Computed values

At the optB86b-vdW level, CrFe2Co (I-4m2) (at the lattice parameters of CrFe2Rh) (remark: doubtful) shows a density of states N(E) averaged over approximately EF ± 0.2 eV of 1.126 states/eV per atom, an average band velocity magnitude at EF of 2.487 10⁵ m/s, a spin polarization near EF of -52.54 % and a maximum local spin moment of 2.178 μ_B.